{"compound": "ordered In0.5Al0.5N(010)", "space_group": "Pna2_1, No. 33", "system": "16.6 Å thick film", "method": "PET-MAD-S 1.6 (machine-learned potential)", "surface energy per unit area [J m-2]": 1.89}
{"compound": "GeBiSbTe4", "space_group": "R3m, No. 160", "method": "rev-vdW-DF2", "unit-cell parameter a [Å]": 4.322, "lattice constant c [Å]": 41.34, "mass density [g/cc]": 6.807, "⟨dNN⟩ [Å]": 3.023, "average interlayer distance d [Å]": 13.78}
{"compound": "chalcopyrite AgInSe2", "space_group": "I-42d", "system": "Sn substituting for In, 1 in 8", "method": "GGA-PBE", "remark": "doubtful", "total magnetic moment per cell [μ_B]": 0.500, "maximum local spin moment [μ_B]": 0.063}
{"compound": "high-temperature clinoenstatite (magnesium metasilicate)", "system": "(001) surface plane, 4.9 Å thick film", "method": "GGA-PBEsol", "conduction band minimum below the vacuum level [eV]": 2.42}